Relaxed structures from a DFT study of RhCl adsorbed on Al/Rh-terminated RhAl(110) precovered with 5.9 AlCl per nm²

They can include metastable forms and reference structures, such as a clean host or a free molecule. Learned potentials proposed many of the starting structures, and made any amorphous part.

A slab (Al38Cl7Rh33), relaxed in rev-vdW-DF2 with the first 32 atoms held:
78
Lattice="10.3569 0 0 -3.4523 9.7646 0 0 0 22.5" pbc="T T F"
Rh 0.863 1.221 6
Al 3.452 1.221 6
Rh 6.042 1.221 6
Al 8.631 1.221 6
Al 0 3.662 6
Rh 2.589 3.662 6
Al 5.178 3.662 6
Rh 7.768 3.662 6
Rh -0.863 6.103 6
Al 1.726 6.103 6
Rh 4.315 6.103 6
Al 6.905 6.103 6
Al -1.726 8.544 6
Rh 0.863 8.544 6
Al 3.452 8.544 6
Rh 6.042 8.544 6
Al 0 0 8.114
Rh 2.589 0 8.114
Al 5.178 0 8.114
Rh 7.768 0 8.114
Rh -0.863 2.441 8.114
Al 1.726 2.441 8.114
Rh 4.315 2.441 8.114
Al 6.905 2.441 8.114
Al -1.726 4.882 8.114
Rh 0.863 4.882 8.114
Al 3.452 4.882 8.114
Rh 6.042 4.882 8.114
Rh -2.589 7.324 8.114
Al 0 7.324 8.114
Rh 2.589 7.324 8.114
Al 5.179 7.324 8.114
Rh 0.839 1.24 10.219
Al 3.456 1.232 10.239
Rh 6.076 1.21 10.228
Al 8.635 1.228 10.234
Al 0.001 3.664 10.234
Rh 2.57 3.667 10.244
Rh 7.783 3.651 10.189
Rh -0.851 6.114 10.232
Rh 4.294 6.106 10.203
Al 6.897 6.104 10.203
Al -1.729 8.545 10.223
Rh 0.881 8.531 10.213
Al 3.459 8.537 10.22
Rh 6.04 8.55 10.216
Al 5.15 3.635 10.253
Al 1.731 6.093 10.251
Al 5.184 0.04 12.273
Rh 4.252 2.419 12.349
Rh 6.061 4.912 12.251
Al 8.61 4.899 12.277
Al 5.181 7.321 12.318
Rh -0.945 9.749 12.277
Al -3.445 9.754 12.324
Al 1.719 2.408 12.403
Al 6.857 2.522 12.385
Rh 9.454 2.465 12.425
Al 3.514 4.849 12.443
Al -0.019 7.326 12.358
Rh 2.645 7.283 12.371
Rh 7.731 7.309 12.409
Rh 4.345 9.762 12.416
Rh 0.861 4.848 12.457
Al 6.764 5.936 14.325
Al -1.577 8.495 14.341
Rh 0.941 8.707 14.258
Al 8.715 1.193 14.394
Al 1.487 6.348 14.391
Al 3.408 8.618 14.437
Al -0.16 3.871 14.487
Cl 4.628 1.47 14.72
Cl 8.316 4.862 15.711
Cl 5.202 6.664 15.737
Cl -0.066 2.104 15.948
Cl 7.671 0.213 16.193
Cl 1.342 5.098 16.217
Cl -2.218 8.619 16.372

A slab (Al38Cl7Rh33), relaxed in rev-vdW-DF2 with the first 32 atoms held:
78
Lattice="10.3569 0 0 -3.4523 9.7646 0 0 0 22.5" pbc="T T F"
Rh 0.863 1.221 6
Al 3.452 1.221 6
Rh 6.042 1.221 6
Al 8.631 1.221 6
Al 0 3.662 6
Rh 2.589 3.662 6
Al 5.178 3.662 6
Rh 7.768 3.662 6
Rh -0.863 6.103 6
Al 1.726 6.103 6
Rh 4.315 6.103 6
Al 6.905 6.103 6
Al -1.726 8.544 6
Rh 0.863 8.544 6
Al 3.452 8.544 6
Rh 6.042 8.544 6
Al 0 0 8.114
Rh 2.589 0 8.114
Al 5.178 0 8.114
Rh 7.768 0 8.114
Rh -0.863 2.441 8.114
Al 1.726 2.441 8.114
Rh 4.315 2.441 8.114
Al 6.905 2.441 8.114
Al -1.726 4.882 8.114
Rh 0.863 4.882 8.114
Al 3.452 4.882 8.114
Rh 6.042 4.882 8.114
Rh -2.589 7.324 8.114
Al 0 7.324 8.114
Rh 2.589 7.324 8.114
Al 5.179 7.324 8.114
Rh 6.059 1.202 10.198
Al 8.635 1.215 10.227
Al 0.006 3.652 10.229
Rh 2.574 3.668 10.195
Al 5.18 3.669 10.202
Rh 7.774 3.665 10.218
Rh -0.842 6.088 10.22
Al 1.727 6.099 10.227
Rh 4.314 6.104 10.239
Al 6.899 6.102 10.211
Rh 0.882 8.529 10.235
Al 3.451 8.545 10.237
Rh 6.025 8.56 10.21
Rh 0.844 1.231 10.25
Al 3.436 1.192 10.257
Al -1.707 8.574 10.257
Al 6.903 2.447 12.274
Rh 4.369 2.51 12.254
Al -1.716 4.87 12.327
Al 3.457 4.866 12.35
Al -0.091 7.321 12.347
Al 5.176 7.337 12.338
Rh 7.722 7.274 12.269
Rh 2.536 0.038 12.392
Rh 7.792 0.016 12.426
Al 5.158 0.097 12.362
Al 1.82 2.433 12.357
Rh 9.482 2.437 12.44
Rh 0.891 4.833 12.408
Rh 6.052 4.881 12.432
Rh 2.627 7.284 12.379
Al 6.922 9.707 12.393
Al 5.146 3.489 14.346
Al 7.009 6.213 14.276
Rh 0.865 8.541 14.251
Al 0.07 3.59 14.393
Al 1.476 6.221 14.378
Al 3.266 8.625 14.375
Al 8.44 1.27 14.478
Cl 2.608 0.052 15.115
Cl 6.753 2.419 15.713
Cl 3.857 4.332 15.883
Cl -0.25 1.91 15.994
Cl 0.407 5.119 16.129
Cl 4.568 9.038 16.127
Cl 7.188 6.203 16.374

A slab (Al38Cl7Rh33), relaxed in rev-vdW-DF2 with the first 32 atoms held:
78
Lattice="10.3569 0 0 -3.4523 9.7646 0 0 0 22.5" pbc="T T F"
Rh 0.863 1.221 6
Al 3.452 1.221 6
Rh 6.042 1.221 6
Al 8.631 1.221 6
Al 0 3.662 6
Rh 2.589 3.662 6
Al 5.178 3.662 6
Rh 7.768 3.662 6
Rh -0.863 6.103 6
Al 1.726 6.103 6
Rh 4.315 6.103 6
Al 6.905 6.103 6
Al -1.726 8.544 6
Rh 0.863 8.544 6
Al 3.452 8.544 6
Rh 6.042 8.544 6
Al 0 0 8.114
Rh 2.589 0 8.114
Al 5.178 0 8.114
Rh 7.768 0 8.114
Rh -0.863 2.441 8.114
Al 1.726 2.441 8.114
Rh 4.315 2.441 8.114
Al 6.905 2.441 8.114
Al -1.726 4.882 8.114
Rh 0.863 4.882 8.114
Al 3.452 4.882 8.114
Rh 6.042 4.882 8.114
Rh -2.589 7.324 8.114
Al 0 7.324 8.114
Rh 2.589 7.324 8.114
Al 5.179 7.324 8.114
Rh 0.84 1.244 10.224
Al 3.468 1.239 10.226
Al 5.152 3.635 10.247
Rh 7.789 3.634 10.207
Al -0.008 3.655 10.225
Rh 2.567 3.677 10.234
Rh -0.866 6.127 10.211
Al 1.729 6.11 10.237
Rh 4.289 6.107 10.196
Al 6.889 6.103 10.195
Rh 0.89 8.534 10.221
Al 3.452 8.548 10.242
Al -1.73 8.551 10.207
Rh 6.022 8.561 10.21
Rh 6.08 1.196 10.264
Al 8.628 1.226 10.261
Al 8.591 4.924 12.236
Rh -0.927 9.76 12.242
Al 10.351 0.004 12.291
Rh 4.228 2.447 12.321
Rh 6.061 4.91 12.256
Al 5.176 7.306 12.273
Al 5.165 0.036 12.374
Al 1.719 2.428 12.398
Al 6.862 2.509 12.411
Rh 0.824 4.884 12.364
Al 3.502 4.868 12.44
Al -0.059 7.346 12.353
Rh 2.654 7.296 12.413
Rh 7.708 7.345 12.377
Rh 7.791 0.008 12.515
Rh 9.485 2.463 12.52
Al 6.794 5.985 14.287
Al 1.388 6.292 14.326
Al -1.687 8.637 14.327
Rh 0.749 8.652 14.335
Al -0.261 3.936 14.394
Al 3.564 8.407 14.443
Al 8.818 1.116 14.513
Cl 4.601 1.5 14.624
Cl 0.379 0.075 15.709
Cl 8.357 5.057 15.721
Cl 5.312 6.883 15.742
Cl 1.247 4.718 16.054
Cl 2.381 8.364 16.346
Cl 7.899 1.665 16.369

A slab (Al38Cl7Rh33), relaxed in rev-vdW-DF2 with the first 32 atoms held:
78
Lattice="10.3569 0 0 -3.4523 9.7646 0 0 0 22.5" pbc="T T F"
Rh 0.863 1.221 6
Al 3.452 1.221 6
Rh 6.042 1.221 6
Al 8.631 1.221 6
Al 0 3.662 6
Rh 2.589 3.662 6
Al 5.178 3.662 6
Rh 7.768 3.662 6
Rh -0.863 6.103 6
Al 1.726 6.103 6
Rh 4.315 6.103 6
Al 6.905 6.103 6
Al -1.726 8.544 6
Rh 0.863 8.544 6
Al 3.452 8.544 6
Rh 6.042 8.544 6
Al 0 0 8.114
Rh 2.589 0 8.114
Al 5.178 0 8.114
Rh 7.768 0 8.114
Rh -0.863 2.441 8.114
Al 1.726 2.441 8.114
Rh 4.315 2.441 8.114
Al 6.905 2.441 8.114
Al -1.726 4.882 8.114
Rh 0.863 4.882 8.114
Al 3.452 4.882 8.114
Rh 6.042 4.882 8.114
Rh -2.589 7.324 8.114
Al 0 7.324 8.114
Rh 2.589 7.324 8.114
Al 5.179 7.324 8.114
Rh 0.843 1.234 10.181
Al 3.464 1.23 10.2
Rh 6.061 1.213 10.21
Al 8.619 1.232 10.227
Al -0.015 3.668 10.228
Rh 2.584 3.676 10.211
Rh -0.849 6.087 10.209
Al 1.726 6.103 10.233
Rh 4.295 6.117 10.244
Al -1.729 8.531 10.2
Rh 0.862 8.545 10.232
Al 3.453 8.545 10.232
Rh 6.027 8.543 10.21
Al 5.197 3.686 10.278
Rh 7.778 3.654 10.251
Al 6.889 6.078 10.278
Rh 2.546 0.031 12.323
Al 5.171 0.015 12.344
Al 10.344 0.026 12.25
Al 1.697 2.445 12.25
Rh 4.271 2.361 12.315
Al -0.016 7.325 12.343
Rh -2.529 7.391 12.315
Rh 7.766 0.033 12.412
Al 6.836 2.442 12.393
Rh 9.484 2.449 12.447
Al 3.475 4.789 12.373
Rh 6.089 4.848 12.41
Al -1.749 4.947 12.392
Rh 0.833 4.872 12.411
Al 5.274 7.334 12.372
Rh 2.53 7.365 12.379
Al 3.317 1.329 14.302
Rh 4.293 6.12 14.269
Al -1.875 8.636 14.301
Al 1.891 6.006 14.371
Al 3.599 8.422 14.37
Al 8.724 1.097 14.46
Al 0.148 3.615 14.46
Cl 6.033 4.888 15.147
Cl 1.966 2.609 15.712
Cl 6.823 9.483 15.713
Cl -0.178 9.281 15.873
Cl 8.933 2.839 16.018
Cl 6.958 0.097 16.09
Cl 0.502 5.614 16.089

A slab (Al38Cl7Rh33), relaxed in rev-vdW-DF2 with the first 32 atoms held:
78
Lattice="10.3569 0 0 -3.4523 9.7646 0 0 0 22.5" pbc="T T F"
Rh 0.863 1.221 6
Al 3.452 1.221 6
Rh 6.042 1.221 6
Al 8.631 1.221 6
Al 0 3.662 6
Rh 2.589 3.662 6
Al 5.178 3.662 6
Rh 7.768 3.662 6
Rh -0.863 6.103 6
Al 1.726 6.103 6
Rh 4.315 6.103 6
Al 6.905 6.103 6
Al -1.726 8.544 6
Rh 0.863 8.544 6
Al 3.452 8.544 6
Rh 6.042 8.544 6
Al 0 0 8.114
Rh 2.589 0 8.114
Al 5.178 0 8.114
Rh 7.768 0 8.114
Rh -0.863 2.441 8.114
Al 1.726 2.441 8.114
Rh 4.315 2.441 8.114
Al 6.905 2.441 8.114
Al -1.726 4.882 8.114
Rh 0.863 4.882 8.114
Al 3.452 4.882 8.114
Rh 6.042 4.882 8.114
Rh -2.589 7.324 8.114
Al 0 7.324 8.114
Rh 2.589 7.324 8.114
Al 5.179 7.324 8.114
Rh 0.84 1.243 10.224
Al 3.468 1.239 10.226
Al 5.152 3.635 10.247
Rh 7.789 3.634 10.207
Al -0.009 3.655 10.225
Rh 2.567 3.677 10.234
Rh -0.866 6.127 10.211
Al 1.729 6.11 10.237
Rh 4.289 6.107 10.195
Al 6.889 6.103 10.195
Rh 0.889 8.534 10.221
Al 3.452 8.548 10.242
Al -1.73 8.551 10.207
Rh 6.022 8.561 10.21
Rh 6.08 1.196 10.264
Al 8.628 1.226 10.261
Al 8.592 4.924 12.236
Rh -0.928 9.76 12.243
Al 10.35 0.003 12.291
Rh 4.227 2.446 12.321
Rh 6.061 4.909 12.255
Al 5.175 7.306 12.274
Al 5.165 0.037 12.375
Al 1.719 2.428 12.399
Al 6.862 2.508 12.41
Rh 0.824 4.884 12.363
Al 3.503 4.868 12.439
Al -0.06 7.346 12.354
Rh 2.655 7.296 12.412
Rh 7.708 7.344 12.376
Rh 7.79 0.008 12.515
Rh 9.485 2.463 12.521
Al 6.794 5.983 14.287
Al 1.388 6.293 14.325
Al -1.686 8.636 14.327
Rh 0.75 8.653 14.336
Al -0.259 3.935 14.394
Al 3.563 8.408 14.444
Al 8.817 1.115 14.514
Cl 4.601 1.501 14.625
Cl 0.375 0.072 15.71
Cl 8.356 5.059 15.723
Cl 5.309 6.882 15.737
Cl 1.247 4.72 16.053
Cl 2.381 8.366 16.349
Cl 7.898 1.669 16.369
